{"compound": "trigonal ordered Hf0.5Ti0.5S2", "space_group": "No. 164", "system": "+3.6% (0001) biaxial strain", "method": "HSE06+D3(BJ)", "calculated bandgap [eV]": 1.09}
{"compound": "trigonal CuW2", "space_group": "No. 164", "method": "HISS+SOC", "calculated bandgap [eV]": 0.00}
{"compound": "cubic ZnMn3C", "space_group": "No. 221", "system": "+2.4% (110) biaxial strain, out-of-plane dimension fixed", "method": "PBEsol", "calculated bandgap [eV]": 0.00}
{"compound": "orthorhombic ordered Sn0.5Si0.5O2", "space_group": "No. 65", "system": "at 15 GPa", "method": "HSE06", "calculated bandgap [eV]": 4.94}
{"compound": "tetragonal In2Cd3MgCa6", "space_group": "No. 107", "system": "same cell size and shape as Ca6MgCd3Al2", "method": "PBEsol", "calculated bandgap [eV]": 0.00}
{"compound": "GeSbSe3", "space_group": "R-3", "system": "on the lattice of SiSbSe3", "method": "HISS+SOC", "calculated bandgap [eV]": 0.48}
{"compound": "GeSi3C6", "space_group": "Cm", "system": "at 5 GPa", "method": "HSEsol", "calculated bandgap [eV]": 0.00}
{"compound": "cubic LaAg2Ca", "space_group": "No. 225", "method": "HSE06", "calculated bandgap [eV]": 0.00}
{"compound": "cubic Ti4C", "space_group": "No. 221", "method": "HSEsol", "calculated bandgap [eV]": 0.00}
{"compound": "NiAs-type magnesium selenide", "space_group": "No. 194", "method": "HSE06", "calculated bandgap [eV]": 3.36, "experiment": "MgSe (zincblende, F-43m): band gap = 4.0 eV"}
{"compound": "monoclinic SO2 (sulfurous anhydride)", "space_group": "No. 4", "system": "at 6 GPa", "method": "vdW-DF-C09", "calculated bandgap [eV]": 0.79}
{"compound": "Ba2O5I", "space_group": "C2", "method": "HSE06", "calculated bandgap [eV]": 0.00}
{"compound": "monoclinic Bi2HfCa", "space_group": "No. 12", "method": "HSE06", "calculated bandgap [eV]": 0.00}
{"compound": "cubic InAgAuY", "space_group": "No. 216", "method": "revTPSS", "calculated bandgap [eV]": 0.00}
{"compound": "rhombohedral AlIn6P7", "space_group": "No. 160", "method": "LDA", "calculated bandgap [eV]": 0.55}
{"compound": "tetragonal MnRb2GeS4", "space_group": "No. 121", "method": "HSE06", "calculated bandgap [eV]": 3.29}